Computed values

* Ga5InAs6 (No. 156), neutral In(Ga) center (site 3 of 5), 36-atom supercell, referenced to the pure elements: r2SCAN (remark: doubtful) energy of formation 0.23 eV